Q: What does r2SCAN meta-GGA give for an O atom (bonded to 1 Ga and 3 Zn; 3.03 Å from the defect) at an O vacancy (charge 0; the missing O was bonded to 2 Ga and 1 Zn; nearest metals Zn at 1.4 Å, Ga at 1.6 Å, Ga at 2.6 Å, Ga at 3.2 Å and Zn at 3.5 Å) in amorphous InGaZnO$_{4}$ generated with a cooling rate of 3 K/ps (remark: not checked against measurements; a learned potential made the glass; with the core hole its sign may differ)?
A: The initial-state oxygen 1s core-electron binding energy minus its mean value in the film without defects is -0.11 eV and the initial-state O 1s core-level shift (CLS) from the same atom's binding energy in the pristine structure is -0.42 eV.